crystal & space group & theory & result \\
\hline
C18H14MnN8O4 & P-1 & r2SCAN+rVV10 & N 2p electron count per atom (filled states) 3.6; nitrogen 2p band centre (filled states only, valence band top at zero) -4.68 eV; H 1s electron count per atom (filled states) 0.6; hydrogen 1s band centre (filled states only, valence band top at zero) -6.25 eV \\
HfMnAs & Pnma & DFT (r2SCAN) & magnetization M 0.00 μB per atom \\